When GaInPt4Zn2 in Amm2, #38 is calculated with PBEsol (remark: doubtful: the cell and its end members may not have kept one structure), the excess enthalpy over a mechanical mixture of I4/mmm Pt4Zn3Ga and I4/mmm Pt4In3Ga is 26.6 meV/atom.